Calculated properties

TlOI (Pmmn) / HSE06+D3(BJ) / calculated lowest direct band-gap energy E_dir 0.988 eV
Fe2RuPb3O9 (P4/mmm, tetragonal) / rMS-RPBEl (remark: doubtful: the cells may be in different spin or electronic states, so their differences needn't come from the stated change) / magnetic moment per atom 0.6 μB per atom